* BeTe [P4$_2$/mnm, tetragonal], +2% uniaxial strain along [110], other dimensions held: HSE06 calculated band gap E$_g$ 2.7 eV [experiment: unstrained BeTe (F-43m): band gap 2.8 eV]